Computed values

| formula | method | remark | result |
|---|---|---|---|
| MgTe (10-10) covered by SrTe (100) | r2SCAN+rVV10 with HSE06 band edges | - | valence band offset ΔEv (positive if lower in MgTe) 0.26 eV; conduction band offset ΔEc (positive if lower in MgTe) -0.65 eV |
| I-42d MgSiAs2(001) on P-4m2 InGaP2(001) [zincblende (100)], fit 3 | HSE06 | not checked against measurements | valence band offset ΔEv (positive if lower in InGaP2) 0.14 eV; conduction band offset ΔEc (positive if lower in InGaP2) 0.09 eV |